Simulation summary

- tetragonal Zr3Ir [I-42m]: r2SCAN net magnetization 0.1 μB/atom
- rhombohedral Sr4Bi3F17 [R-3]: r2SCAN+rVV10 net magnetization 0.0 μB/atom
- Sc4Zr4In [I4/mmm]: r2SCAN (remark: the magnetic order is undecided) net magnetization 0.0 μB/atom
- La2UO6 [C2/m]: r2SCAN net magnetization 0.0 μB/atom